{"compound": "CaCl6LaLi", "space_group": "P3, trigonal", "method": "r²SCAN+rVV10", "remark": "without LO-TO splitting", "highest phonon wavenumber at q = 0 (without LO–TO splitting) [cm^-1]": 255}
{"compound": "α-KNO3", "method": "r2SCAN", "remark": "without LO-TO splitting", "highest phonon wavenumber at q = 0 (without LO–TO splitting) [cm^-1]": 1472}
{"compound": "Na2O3Ti", "space_group": "C2/m, monoclinic", "method": "HSE06", "remark": "without LO-TO splitting", "highest phonon wavenumber at q = 0 (without LO–TO splitting) [cm^-1]": 798}
{"compound": "AcF6La", "space_group": "Pm-3, cubic", "method": "r2SCAN", "remark": "without LO-TO splitting", "highest phonon wavenumber at q = 0 (without LO–TO splitting) [cm^-1]": 512}